LAK on r²SCAN geometries predicts that a Ga atom (bonded to 4 O at 1.81 to 1.89 Å) (the highest in coupling of 3 such) in amorphous InGaZnO4 with a low mass density of 5.24 g cm⁻³ (melt-quench model no. 1, without defects) (remark: such values missed their lab check; a learned potential made the glass; the sign means little, as η is near 1) has a ⁷¹Ga quadrupole coupling constant (C_Q) of 19.5 MHz.

LAK on r²SCAN geometries gives a Ga atom (with a share of the trapped electrons; neighbours O at 1.82, 1.90 and 1.95 Å; nearest metal In at 2.71 Å; 1.67 Å from the defect) at an O vacancy (charge 0; the missing O was bonded to 1 In and 2 Ga; nearest metals In at 1.5 Å, Ga at 1.7 Å, Ga at 2.8 Å, Zn at 3.2 Å and Zn at 3.3 Å) in amorphous indium gallium zinc oxide with an atomic ratio of In:Ga:Zn = 2:1:1 (remark: such values missed their lab check; a learned potential made the glass) a ⁷¹Ga quadrupole coupling constant (C_Q) of -16.4 MHz and an electric-field-gradient (EFG) asymmetry η of 0.85.

HSE06 on r²SCAN geometries predicts that a Ga atom (bonded to 4 O; 3.50 Å from the defect) at an O vacancy holding one H (charge +1; as H on metal; the missing O was bonded to 3 Ga; nearest metals Ga at 1.7 Å, Ga at 2.5 Å, Ga at 2.6 Å, Ga at 3.6 Å and Ga at 3.6 Å) in amorphous Ga2O3 (a-Ga2O3) (remark: such values missed their lab check; a learned potential made the glass; includes a lasting rearrangement of the glass) has a ⁷¹Ga quadrupole coupling constant (C_Q) of -37.8 MHz.

HSE06 on r²SCAN geometries predicts that a Ga atom (bonded to 4 O; 2.99 Å from the defect) at an O vacancy holding one H (charge +1; as H on metal; the missing O was bonded to 2 In and 1 Ga; nearest metals In at 2.0 Å, In at 2.1 Å, Ga at 3.0 Å, In at 3.3 Å and Zn at 3.3 Å) in amorphous In-Ga-Zn oxide (In:Ga:Zn = 1:2:1) (remark: such values missed their lab check; a learned potential made the glass) has a ⁷¹Ga quadrupole coupling constant (C_Q) of 47.3 MHz.